At the r2SCAN shifted to the HSE06 gap+SOC level, trigonal Pb$_2$GeBr$_6$ in P$\bar{3}$1m, #162 shows a refractive index at long wavelengths of 2.31, an electronic permittivity of 5.32, a refractive index at 589 nm of 2.47, a birefringence at long wavelengths of 0.096, a birefringence at 589 nm of 0.122 and an onset of direct absorption at 1 per μm of 2.98 eV.

According to r2SCAN+rVV10 shifted to the HSE06 gap, hexagonal In$_4$Se$_3$S in P6$_3$mc, #186 has a refractive index at long wavelengths of 2.70, an electronic permittivity of 7.30, a refractive index at 589 nm of 2.93, a birefringence at long wavelengths of 0.169, a birefringence at 589 nm of 0.113 and an onset of direct absorption at 1 per μm of 1.36 eV.

At the r2SCAN+rVV10 shifted to the HSE06 gap level, C10H16Cl2Si2 in P21/c shows a refractive index at long wavelengths of 1.68, an electronic permittivity of 2.82, a refractive index at 589 nm of 1.71, a birefringence at long wavelengths of 0.040, a birefringence at 589 nm of 0.043 and a Abbe number of 32.

At the r2SCAN shifted to the HSE06 gap+SOC level, orthorhombic Bi$_4$O$_4$Se$_3$ in Amm2, #38 shows a refractive index at long wavelengths of 3.46, an electronic permittivity of 12.0, a refractive index at 589 nm of 4.45, a birefringence at long wavelengths of 0.712, a birefringence at 589 nm of 1.655 and an onset of direct absorption at 1 per μm of 1.22 eV.

At the r2SCAN+U+rVV10 shifted to the HSE06 gap level, α-VTeO$_4$ in P2$_1$/c, #14 shows a refractive index at long wavelengths of 2.14, an electronic permittivity of 4.58, a refractive index at 589 nm of 2.20, a birefringence at long wavelengths of 0.091, a birefringence at 589 nm of 0.098 and a Abbe number of 25.

According to r2SCAN+rVV10 shifted to the HSE06 gap, Ti(SO4)2·2H2O in P21/c has a refractive index at long wavelengths of 1.76, an electronic permittivity of 3.08, a refractive index at 589 nm of 1.80, a birefringence at long wavelengths of 0.056, a birefringence at 589 nm of 0.072 and a Abbe number of 24.

According to r2SCAN shifted to the HSE06 gap+SOC, orthorhombic Y$_2$InNpO$_8$ in Cmmm, #65 has a refractive index at long wavelengths of 2.09, an electronic permittivity of 4.36, a refractive index at 589 nm of 2.18, a birefringence at long wavelengths of 0.149, a birefringence at 589 nm of 0.166 and an onset of direct absorption at 1 per μm of 2.68 eV.

According to r2SCAN shifted to the HSE06 gap, V2O5 in Fdd2 has a refractive index at long wavelengths of 1.82, an electronic permittivity of 3.32, a refractive index at 589 nm of 1.88, a birefringence at long wavelengths of 0.037, a birefringence at 589 nm of 0.032 and a Abbe number of 18. As measured, V2O5 (Pmmn) has a refractive index of 2.42 and an electronic permittivity of 4.

At the r2SCAN+rVV10 shifted to the HSE06 gap level, Ca3S2Cl2 in C2/m shows a refractive index at long wavelengths of 1.88, an electronic permittivity of 3.52, a refractive index at 589 nm of 1.92, a birefringence at long wavelengths of 0.066, a birefringence at 589 nm of 0.078 and a Abbe number of 26.

According to r2SCAN+U shifted to the HSE06 gap, monoclinic K$_2$PaV$_2$O$_7$ in C2/m, #12 has a refractive index at long wavelengths of 2.29, an electronic permittivity of 5.23, a refractive index at 589 nm of 1.71, a birefringence at long wavelengths of 0.678, a birefringence at 589 nm of 1.485 and an onset of direct absorption at 1 per μm of 1.24 eV.

At the r2SCAN shifted to the HSE06 gap level, Rb2Gd4Cu4S9 in C2/m shows a refractive index at long wavelengths of 2.50, an electronic permittivity of 6.24, a refractive index at 589 nm of 2.72, a birefringence at long wavelengths of 0.116, a birefringence at 589 nm of 0.170 and an onset of direct absorption at 1 per μm of 2.64 eV.

At the r2SCAN+rVV10 shifted to the HSE06 gap level, orthorhombic Tl$_2$Cu$_3$FeTe$_4$ in C222, #21 shows a refractive index at long wavelengths of 4.02, an electronic permittivity of 16.2, a refractive index at 589 nm of 3.10, a birefringence at long wavelengths of 0.351, a birefringence at 589 nm of 0.783 and an onset of direct absorption at 1 per μm of 0.90 eV.